Simulation summary

orthorhombic Sc2Mn2Ni3Rh intermetallic (Fmmm, orthorhombic) by r2SCAN => crystal density 6.976 g/cc, average nearest-neighbor distance 2.636 Å, unit cell dimension a 6.606 Å, b 8.220 Å, c-axis lattice parameter 8.394 Å, mean Rh–neighbor distance (8 nearest neighbors) 2.653 Å
rhombohedral MgSnF6 (magnesium tin fluoride) (R-3, rhombohedral) by r2SCAN => crystal density 3.980 g/cc, average nearest-neighbor distance 1.971 Å, c-axis lattice parameter 13.75 Å, mean Mg-site bond distance (CN = 6) 1.980 Å [experiment: a = 5.31, c = 13.58 Å (LiSbF6 type)]
orthorhombic Ga2In4NPSb4 (Pmm2, orthorhombic) by r2SCAN => crystal density 5.706 g/cc, average nearest-neighbor distance 2.453 Å, unit cell dimension a 4.192 Å, b 13.03 Å, c-axis lattice parameter 6.023 Å, mean shortest distance from In to any other atom 2.356 Å
orthorhombic Nb4CN3 (Fmm2, orthorhombic) by r2SCAN => crystal density 8.031 g/cc, average nearest-neighbor distance 2.225 Å, unit cell dimension a 5.728 Å, b 5.959 Å, c-axis lattice parameter 10.31 Å, mean N–neighbor distance (6 nearest neighbors) 2.239 Å
orthorhombic Ti2LiAl3 intermetallic (Cmmm, orthorhombic) by r2SCAN => crystal density 3.212 g/cc, average nearest-neighbor distance 2.743 Å, unit cell dimension a 3.720 Å, b 12.47 Å, c-axis lattice parameter 4.093 Å, mean Li-site bond distance (CN = 12) 2.831 Å
tetragonal CoZn3 intermetallic (I4/mmm, tetragonal) by r2SCAN (remark: doubtful: a missing or small moment may come from starting with too little spin, or none) => crystal density 8.517 g/cc, average nearest-neighbor distance 2.526 Å, unit cell dimension a 3.572 Å, c-axis lattice parameter 7.797 Å, mean Zn-site bond distance (CN = 12) 2.604 Å
orthorhombic BaSrHf2O6 (barium strontium hafnium oxide) (Imm2, orthorhombic) by HSE06 => crystal density 7.965 g/cc, average nearest-neighbor distance 2.193 Å, unit cell dimension a 5.854 Å, b 8.241 Å, c-axis lattice parameter 5.860 Å, mean Hf-site bond distance (CN = 6) 2.085 Å
monoclinic InTlFr2I3Br (Pm, monoclinic) by PBEsol => crystal density 5.425 g/cc, average nearest-neighbor distance 3.483 Å, unit cell dimension a 8.804 Å, b 5.079 Å, c-axis lattice parameter 8.890 Å, cell angle beta (conventional cell) 109.3 °
orthorhombic Pd4Ca2SiGeP2 (Amm2, orthorhombic) by PBEsol => crystal density 6.552 g/cc, average nearest-neighbor distance 2.511 Å, unit cell dimension a 5.890 Å, b 5.866 Å, c-axis lattice parameter 9.808 Å, mean P-site bond distance (CN = 5) 2.414 Å
monoclinic BiSb3O8 (C2, monoclinic) by r2SCAN => crystal density 7.491 g/cc, average nearest-neighbor distance 2.004 Å, unit cell dimension a 12.07 Å, b 4.887 Å, c-axis lattice parameter 5.453 Å, cell angle beta (conventional cell) 104.5 °
hexagonal TiPdGe (titanium palladium germanide) (P-6m2, hexagonal) by r2SCAN => crystal density 8.188 g/cc, average nearest-neighbor distance 2.604 Å, unit cell dimension a 4.283 Å, c-axis lattice parameter 2.897 Å, mean Pd-site bond distance (CN = 3) 2.473 Å
tetragonal MoNi intermetallic (P4/mmm, tetragonal) by r2SCAN => crystal density 9.933 g/cc, average nearest-neighbor distance 2.616 Å, unit cell dimension a 2.616 Å, c-axis lattice parameter 3.779 Å, mean Ni-site bond distance (CN = 12) 2.635 Å